## GeNbTi in No. 46
MACE-MPA-0 (machine-learned potential) results
B_0: 177 GPa

## Nb4TaW in No. 12
PET-MAD-S 1.6 (machine-learned potential) results
B_0: 124 GPa

## Bi2SbY3 in No. 164
HSE06 results
B_0: 60 GPa

## HfTaV in No. 74
PBEsol results
B_0: 160 GPa